According to r2SCAN hyperfine tensors in a cluster-correlation expansion, NV⁻ in diamond at (−1.8, −1.8, −1.8)% strain, 3.55% ¹³C has a Ramsey decay time of 0.327 µs and a Hahn-echo coherence time T$_{2}$ of 0.267 ms.